When rutile (TiO$_2$) is calculated with r2SCAN, the hole effective mass m$_h$* harmonically averaged over directions is 2.591 mₑ. Experimentally, TiO2 (anatase, I41/amd) has a hole mass of 0.8 m_e.
We ran PBEsol on Ge4 Pb1 Se3 Te2 (R3m, #160) and found that its electron effective mass is 0.25 mₑ.